Computed values

NiO2F in C2221, neutral O interstitial, 32-atom cell; HSE06; DOS within ~0.4 eV of E$_F$: 0.032 states/eV per atom; spin polarisation in the vicinity of the Fermi level: 100 %; net μ$_{spin}$ per cell: 8 Bohr magnetons; largest local magnetic moment (spin contribution): 1.569 Bohr magnetons
Al$_3$CoCu$_2$ in P3m1, neutral vacancy on the aluminum sublattice (next to 9 Al and 3 Cu), 54 atoms per supercell; r2SCAN; mean outward relaxation of the nearest neighbours around the defect: -0.025 Å; largest atomic shift in the host crystal: 0.044 Å
Mo$_2$NiRu in I4/mmm; PET-OMat-S (machine-learned potential); lowest zone-centre optic mode frequency (negative when imaginary): 155.5 cm-1
Mg$_2$PtSn in P4/mmm, (110)-oriented surface, 6.6 Å thick film; LDA; electron work function: 3.97 eV
AuCuS$_3$Se in P2$_1$/m; r2SCAN; conduction-band effective mass: 0.82 m0
AuCuRb$_2$Te$_2$, (100)-oriented slab, film thickness ~8 Å, plane indexed on the ordered lattice; TASK (remark: doubtful); fraction of incident light absorbed by the unsupported film at 589 nm: 0.956 %
Rb2Li4SbBi in Pmm2, neutral Rb interstitial, 32-atom cell; PBEsol; largest atomic shift in the host crystal: 0.886 Å
Al$_5$Co$_2$ in P6$_3$/mmc, palladium incorporated on the aluminum sublattice (next to 6 Al and 6 Co), 1/20 substitution; r2SCAN+rVV10; substitutional energy: 0.41 eV
Hg$_2$S$_4$Si in I$\bar{4}$2m, (101)-oriented surface, 10.1 Å thick film; r2SCAN; surface energy σ: 0.15 J/m2
rutile-type IrO$_2$; PBEsol; DOS within ~0.4 eV of E$_F$: 0.463 states/eV per atom
L12 InPt$_3$ in Pm$\bar{3}$m, mercury incorporated on the indium sublattice, 1/8 substitution; HSE06; DOS within ~0.4 eV of E$_F$: 0.590 states/eV per atom
Mg$_5$Zn in P$\bar{6}$m2, (11$\bar{2}$0)-oriented surface, 6.3 Å thick film; PBEsol; surface energy σ: 0.78 J/m2
AsCr$_2$ in P4/nmm, (100)-oriented surface, 8.7 Å thick film; LDA (remark: doubtful); DOS within ~0.2 eV of E$_F$: 1.122 states/eV per atom; spin polarisation in the vicinity of the Fermi level: 8.87 %; largest local magnetic moment (spin contribution): 2.604 Bohr magnetons
Mg2Pb2Se3Te in P1; PBEsol (remark: doubtful: it relaxed to a cell whose proportions differ from the given one's by over 8%); V/N: 25.9 Å³/atom
Cu$_2$O$_5$S in C2/m; SOGGA (remark: doubtful: it includes the strain energy of another functional's geometry); ΔH$_f$: -0.97 eV atom⁻¹; vs measured: formation enthalpy -223.8 kcal/mol (single crystal, 298 K)
Al$_2$In$_3$N$_3$P$_2$ in Cm; LDA; calculated ε(lowest unoccupied) − ε(highest occupied): 0.000 eV
TaV2N in C2/m, (001) surface, 8.4 Å film; r2SCAN (remark: doubtful); magnetization M: 0.36 μ_B/atom
quaternary Heusler CrFeCoGe in F-43m, (110) surface, 4.0 Å film; PBEsol (remark: doubtful); magnetization M: 0.29 μ_B/atom
Ca2LaNi in P4mm; PBEsol; lowest zone-centre optic mode frequency (negative when imaginary): 63.23 cm-1
Au$_3$NiPd$_2$Sn$_6$ in C2/m; PBEsol; lowest zone-centre optic mode frequency (negative when imaginary): 35.56 cm-1
Mg3CrN4 in Pmn21, O substituting for N (site 2 of 3), 1 in 16; TASK (remark: doubtful); calculated largest energy gap near the Fermi level: 1.584 eV
Ga$_3$Ge$_2$Y$_3$Zn in P$\bar{6}$2m, (10$\bar{1}$0)-oriented surface, 18.3 Å thick film; PBEsol; surface energy σ: 1.15 J/m2
TaNb2Mo2Si10 in Fmmm, neutral Mo vacancy, 45-atom cell, from the pure elements; PBEsol; formation energy: 4.89 eV
CuF$_6$Ge in P$\bar{1}$, neutral vacancy on the fluorine sublattice (site 2 of 3), 32 atoms per supercell; HISS; calculated largest energy gap near the Fermi level: 1.359 eV; calculated ε(lowest unoccupied) − ε(highest occupied): 0.249 eV; net μ$_{spin}$ per cell: 3 Bohr magnetons; largest local magnetic moment (spin contribution): 0.873 Bohr magnetons
P$_3$Ti$_5$ in P6$_3$/mcm, neutral phosphorus self-interstitial, in the phosphorus-rich limit, using a cell of 32 atoms; PBEsol; formation energy: -1.69 eV
AgCl$_7$Rb$_2$ in C2/m; PBEsol; V/N: 29.2 Å³/atom
FeIr2Rh in I4/mmm, (100) surface, 5.7 Å film; HSE06; DOS within ~0.2 eV of E$_F$: 0.715 states/eV per atom; spin polarisation in the vicinity of the Fermi level: 6.08 %; largest local magnetic moment (spin contribution): 3.683 Bohr magnetons
AlGa$_2$Pt$_4$Sr in R$\bar{3}$m; r2SCAN; DOS within ~0.4 eV of E$_F$: 0.351 states/eV per atom
Y2ScGaN4 in C2/m, neutral Y-on-Sc antisite, 32-atom cell, from the pure elements; r2SCAN; formation energy: 0.68 eV
Cl$_6$Li$_2$Os in R$\bar{3}$, ultrathin sheet, 2 layers thick; rVV10; DOS within ~0.2 eV of E$_F$: 0.668 states/eV per atom; spin polarisation in the vicinity of the Fermi level: -99.99 %; largest local magnetic moment (spin contribution): 1.276 Bohr magnetons
BaNiO3 in P63mc, tantalum-on-nickel substitution (Ta_{Ni}), sublattice concentration 1/6; r2SCAN; calculated largest energy gap near the Fermi level: 0.991 eV; calculated ε(lowest unoccupied) − ε(highest occupied): 0.000 eV
NiO$_4$W in P2$_1$/c; TASK; magnetization M: 0.33 μ_B/atom